PBEsol gives a (112̄0)-oriented surface of Co₂PdNi [P6̄m2] (3.8 Å thin film) a net spin moment of 1.24 Bohr magnetons per atom. HSE06 predicts that the (101) surface of CoCuSn4 [P4/mmm] (14.4 Å film) (remark: doubtful: the cells may be in different spin or electronic states, so their differences needn't come from the stated change) has a vacuum work function of 4.34 eV. HSE06 gives CoPt₄Cu₅ [P1̄] a net spin moment of 0.29 Bohr magnetons per atom. r2SCAN predicts that RhCo₄ [I4/mmm] has a ΔH_f of 0.00 eV atom⁻¹. PET-OMat-S+D3(BJ) (machine-learned potential) predicts that MgCu₂SiSSe₃ [Cm] has a bulk modulus of 72 GPa. r2SCAN predicts that a tin-on-antimony substitution (Sn_Sb) (site 2 of 2) in InAl₄P₃Sb₂ [Cm] (1 in every 6 substituted) has a unit-cell parameter a of 13.60 angstrom, a b-axis lattice constant of 4.066 angstrom, a c-axis length of 10.18 angstrom, an average distance from the impurity site to the 4 nearest atoms of 2.666 angstrom and a volumetric strain based on volume per atom of 0.019 %. MACE-MPA-0+D3(BJ) (machine-learned potential) predicts that Sc substituting for Y in La5Y3Sb8 [R-3m] (1 in 6) has a substitution energy E_sub of 0.70 eV. HSE06 gives the (110) surface of Hf2CN [P4/nmm] (9.1 Å film) (remark: doubtful: it includes the strain energy of another functional's geometry) a surface energy σ of 1.66 J/m2. HLE17 predicts that ordered Sc₂Te₁.₇₅Se₁.₂₅ [P1] has a calculated energy band gap of 0.65 eV. r2SCAN predicts that a neutral vacancy on the silver sublattice (V_Ag) (next to 4 Ag and 8 Pt) in Pt₅Ag₃ [Cmmm] (simulation box of 32 atoms) has an electronic density of states near the Fermi level (within about 0.4 eV) of 0.799 states/eV per atom. HSE06 predicts that a boron-on-carbon substitution (B_C) in MoMnGaC [P6₃mc] (1 in every 8 substituted) has a total magnetization of the cell of 21.17 Bohr magnetons and a largest on-site spin moment of 3.235 Bohr magnetons. HISS predicts that the (001) surface of K2HgSnSe4 [I-42m] (10.4 Å film) has a calculated energy band gap of 0.86 eV. Experiment gives bulk K2HgSnSe4 (tetragonal) a band gap of 2.01 eV. PET-OMat-S (machine-learned potential) gives Cu₂ZnCdGa₂S₆ [P1] a ΔH_f of -0.61 eV atom⁻¹. PBEsol gives a neutral oxygen interstitial (Oᵢ) in NaFeAlH₆ [P312] (simulation box of 72 atoms) a total magnetization of the cell of 2 Bohr magnetons. r2SCAN gives a (0 0 1)-oriented surface of Cr [Pm3̄n] (8.4 Å thin film) a vacuum work function of 4.95 eV. In experiments on Cr (Im-3m), the work function is 4.4 eV (Richardson-Dushman fit, thermionic emission). WC gives a (1 0 1)-oriented surface of CaScAu₄ [P4/mmm] (13.3 Å thin film) (remark: doubtful: it includes the strain energy of another functional's geometry) a surface energy σ of 1.48 J/m2. HSE06 gives the (100) surface of Pt2AuGa2 [P4/mbm] (3.7 Å film) a calculated energy band gap of 0.00 eV. r2SCAN gives a (1 1 0)-oriented surface of Ca₃In₃Sn₂ [Cmcm] (8.7 Å thin film) a surface energy σ of 0.75 J/m2. HISS gives a (101̄0)-oriented surface of Ta₂PdAl₃ [P6₃/mmc] (13.4 Å thin film) (remark: doubtful: it includes the strain energy of another functional's geometry) a surface energy σ of 2.39 J/m2. PBEsol+DMFT gives FeRh4ZnSn2 [P4/mmm] a maximum PM-phase persistent d-shell moment of 2.899 Bohr magnetons and a highest instantaneous on-site magnetic moment of the d electrons of 3.024 Bohr magnetons. PET-MAD-S 1.6 (machine-learned potential) gives Cs₂InBr₅ [P4/mmm] an elastic stiffness coefficient c44 of 4.06 GPa, a polycrystalline Poisson's ratio ν (Hill average) of 0.299, an isotropic aggregate V_P of 2.190 km s⁻¹, a speed of sound (shear waves, polycrystal) of 1.172 km s⁻¹ and a Debye temperature from elastic constants of 113.0 K. HSE06 gives a (1 0 0)-oriented surface of BaZn₂AsSb [P4/nmm] (7.3 Å thin film) a calculated energy band gap of 0.00 eV. LDA gives a (101̄0)-oriented surface of La₂Cu₆P₃ [P6̄2m] (6.2 Å thin film) an electronic density of states near the Fermi level (within about 0.2 eV) of 0.342 states/eV per atom. r2SCAN gives a neutral Co-on-Al antisite in Co2AlSi [Fm-3m] (32-atom cell) a mean radial displacement of the defect's first coordination shell (positive outward) of -0.018 angstrom and a max. displacement of host atoms of 0.018 angstrom. HSE06 predicts that Sc₄CoPd₂Zn [R3̄m] has an electronic density of states near the Fermi level (within about 0.2 eV) of 0.452 states/eV per atom. PBEsol predicts that Ru₃Pt₅ [P4/mmm] has an electronic density of states near the Fermi level (within about 0.2 eV) of 1.288 states/eV per atom, a VRH shear modulus G of 139.4 GPa, a Young's modulus (Voigt–Reuss–Hill average) of 363.3 GPa, an elastic stiffness coefficient c11 of 509.4 GPa, an elastic stiffness coefficient c12 of 190.7 GPa and an elastic stiffness coefficient c13 of 232.3 GPa. HSE06 gives a (101̄1)-oriented surface of MgZrO₃ [R3̄] (8.8 Å thin film) a mean nearest-neighbor separation of 1.963 angstrom, a slab thickness between the outermost nuclei of 8.097 angstrom and a smallest interatomic separation of 1.875 angstrom. r2SCAN predicts that an arsenic-on-sulfur substitution (As_S) (site 3 of 3) in La₃AgSnS₇ [P6₃] (1 in every 28 substituted) has a substitution energy E_sub of 2.72 eV. r2SCAN+rVV10 predicts that an aluminum-on-germanium substitution (Al_Ge) in ordered Sn₀.₅Ge₀.₁₂₅Si₀.₃₇₅ [Amm2] (1 in every 4 substituted) has a calculated energy gap between occupied and unoccupied states of 0.000 eV. HSE06+D3(BJ) gives a neutral vacancy on the sulfur sublattice (V_S) in Hf₂TiS₂Se₄ [P3̄m1] (supercell size: 36 atoms, reference: pure elements) (remark: doubtful: it includes the strain energy of another functional's geometry) a defect formation energy of 2.80 eV. BEEF-vdW gives a neutral vacancy on the zirconium sublattice (V_Zr) in Zr₂CoNi₉ [P4/mmm] (supercell size: 48 atoms, reference: pure elements) (remark: doubtful: it includes the strain energy of another functional's geometry) a defect formation energy of 2.90 eV. EAM (force field) predicts that the (11-20) surface of CoPt2Ni2 [R3m] (6.6 Å film) has a surface energy σ of 2.28 J/m2.